{"formula": "4H-SiC", "sg": "P63mc", "case": "F on C's site next to a vacancy of Si, 4H polytype, charge -1, on the Si site with 4 C at 1.88 to 1.89 Å and the C site with 4 Si at 1.88 to 1.90 Å", "xc": "r2SCAN meta-GGA", "average net Bader charge of 2 silicon atoms at a distance of 2.4 Å from the defect centre [e]": 2.77, "q_Bader(C) for one atom 2.5 Å from the defect center [e]": -2.62, "average net Bader charge of 2 carbon atoms at a distance of 2.6 Å from the defect centre [e]": -2.64, "q_Bader(Si) for one atom 2.7 Å from the defect center [e]": 2.64, "average net Bader charge of 2 carbon atoms at a distance of 3.1 Å from the defect centre [e]": -2.74, "average net Bader charge of 2 silicon atoms at a distance of 3.2 Å from the defect centre [e]": 2.75}
{"formula": "Pca21-phase Hf₀.₅Zr₀.₅O₂ doped with 3.12% Y and 3.12% Sc (cation-site basis) and containing 1.56% compensating O vacancies (O-site basis)", "case": "unstressed, one Hf₁₅Zr₁₅YScO₆₃ SQS, uniform polarization inversion, SA-type oxygen displacement across the cation planes, Pbcm structure on the path", "xc": "r2SCAN+rVV10", "cell volume per cation at the saddle point [Å3]": 33.00, "calculated Eg (at the transition state) [eV]": 3.83}
{"formula": "first intermediate in the aqueous cleavage of the Si-O bond of Si-OH at a corner of the cage Si4O6, whose other corners bear H (a cluster model of SiO2) by HF", "case": "3 further explicit waters, etchant at 1 mol/L, associative path; at this point: adduct", "xc": "ωB97M-V/SMD//B3LYP-D4", "WBI of the Si–O bond to the leaving group": 0.69, "IAO partial charge of the central Si [e]": 1.90, "charge of the departing O atom in the intrinsic atomic orbital basis [e]": -0.84, "Si-F WBO (newly formed bond)": 0.49}
{"formula": "SiH3(NMe2) adsorbed on Si0.5Ge0.5(100)-(2×1), with one Cl on each dimer atom", "case": "intact molecule, surface coverage 0.82 nm^-2", "xc": "r2SCAN+rVV10", "remark": "one random arrangement of the alloy", "closest-contact distance between adsorbate N and surface Cl atoms not bonded to each other [Å]": 3.04}
{"formula": "monoclinic hafnium(IV) oxide", "case": "cerium atom occupying a hafnium lattice site", "xc": "DD-RSH-CAM", "remark": "not checked against measurements", "emission linewidth at 300 K for hole capture by the -1 charge state [eV]": 0.74}
{"formula": "gas-phase dissociative ionization e⁻ + CH2NHMe → CH3NHCH + H⁺ + 2 e⁻", "case": "parent molecule: methylaminomethyl radical", "xc": "B2GP-PLYP-D3(BJ)//ωB97X-D3(BJ)", "remark": "not checked against measurements", "0 K thermochemical threshold energy [eV]": 16.59}
{"formula": "amorphous In-Ga-Zn oxide (In:Ga:Zn = 1:3:6)", "case": "Zn atom (bonded to 5 O; 3.69 Å from the defect) at an O vacancy holding two H (charge 0; as two H on metals; the missing O was bonded to 1 Ga and 3 Zn; nearest metals Ga at 1.9 Å, Zn at 2.0 Å, Zn at 2.0 Å, Zn at 2.3 Å and Ga at 3.4 Å)", "xc": "HSE06 on r2SCAN geometries", "remark": "such values missed their lab check; a learned potential made the glass", "⁶⁷Zn quadrupolar coupling constant C_Q [MHz]": 15.0}
{"formula": "monoclinic gallium sesquioxide", "case": "potassium atom occupying a gallium lattice site, 4i site, CN = 6 (O), d_avg = 2.00 Å, each μ equal to that of the pure element", "xc": "r2SCAN with HSE06 band edges", "remark": "a lower state may be missing; not converged with the cell's size; not checked against measurements", "defect formation energy at mid-gap [eV]": 6.22, "most stable charge state with the Fermi level at midgap [e]": -2}
{"formula": "RuAl", "sg": "Pm-3m", "case": "in tension along [100], other stresses relaxed", "xc": "DFT (PBEsol)", "remark": "not checked against measurements", "nominal tensile strain at the stress maximum [%]": 15}
{"formula": "bare Ru(0001)", "case": "C atom (bonded to 3 H and N) of intact adsorbed MeNH2, coverage 0.99 per nm²", "xc": "r2SCAN+rVV10", "C–H bond length [Å]": 1.09, "C–N bond length [Å]": 1.48, "height along the surface normal, measured from the adsorbate-free slab's topmost heavy atom [Å]": 3.0}
{"formula": "wurtzite GaN doped with 12.5% Sc on the cation sites", "case": "zero pressure, one Ga₄₂Sc₆N₄₈ SQS", "xc": "DFT (PBEsol)", "remark": "the same calculation in r2SCAN+rVV10 missed its lab check", "εxx^∞ (x ⊥ c)": 6.01, "ion-clamped dielectric constant parallel to c": 6.20}
{"formula": "α-quartz SiO2(0001) with 9.7 geminal silanols per nm²", "case": "C atom (in C3H10N, which has no bond to the surface; bonded to 3 H and N) of reacted HNEtMe (turned into C3H10N (with H from the slab, with no bond to the surface)), coverage 0.70 per nm²", "xc": "r2SCAN on r2SCAN+rVV10 geometries", "remark": "other products may be lower", "Bader atomic charge q(C) in the electronic ground state [e]": 0.30, "Bader charge on C in the core-hole state, including the charge of the hole [e]": -0.77, "core-hole-induced increase in the adsorbate's Bader electron count (overestimates CT)": 0.08}